DFT results

## scandium orthophosphate (ScPO4) (I-4, #82), +1.6% equibiaxial strain in (001)
GGA-PBE results
a-axis length: 5.813 Å
unit-cell parameter c: 7.885 Å
crystallographic density D_x: 1.744 g cm⁻³
mean distance to the closest neighbouring atom: 1.616 Å
smallest first-neighbour distance of oxygen: 1.547 Å
distance from oxygen to the furthest atom in its first coordination sphere: 1.547 Å
experimental value: unstrained ScPO4 (tetragonal, I41/amd): density 3.7 g/cm³